PBEsol gives In substituting for Sn (next to 3 Ge and 1 Si) in Sn2SiGe3 [P3m1] (1 in 8) a DOS within ~0.4 eV of E$_{F}$ of 0.148 states/eV per atom.
PBE gives Zn substituting for Au in NaAu2 [Fd-3m] (1 in 16) (remark: doubtful: the k-mesh, or the interpolation on it, may be too coarse) a DOS within ~0.4 eV of E$_{F}$ of 0.263 states/eV per atom.
r2SCAN predicts that Ru2B3 [P63/mmc] has a DOS within ~0.4 eV of E$_{F}$ of 0.201 states/eV per atom.
LAK gives a neutral Al$_\text{Rh}$ center in cubic LiRhAl$_{2}$ [Fm-3m] (calculated in a cell of 32 atoms) a DOS within ~0.4 eV of E$_{F}$ of 0.293 states/eV per atom.
rSCAN predicts that a neutral Te$_\text{i}$ center in trigonal TiSnS$_{3}$Te [P3m1] (calculated in a cell of 24 atoms) has a DOS within ~0.4 eV of E$_{F}$ of 0.331 states/eV per atom.
optB88-vdW gives rock-salt TiN [Fm-3m] a DOS within ~0.4 eV of E$_{F}$ of 0.425 states/eV per atom.
r2SCAN gives hexagonal HfNi$_{3}$ [P6$_{3}$/mmc] a DOS within ~0.4 eV of E$_{F}$ of 0.362 states/eV per atom.
GFN1-xTB (tight binding) predicts that orthorhombic NbW$_{2}$MoSe$_{8}$ [Pmm2] has a DOS within ~0.4 eV of E$_{F}$ of 0.379 states/eV per atom.